Calculated properties

compound	symmetry	case	functional	remark	formation energy [eV]
Al3B3P4As2	#156	neutral arsenic on the boron site (next to 3 As and 1 P), vs. pure elements, 48 atoms/cell	LDA	doubtful: it includes the strain energy of another functional's geometry	1.37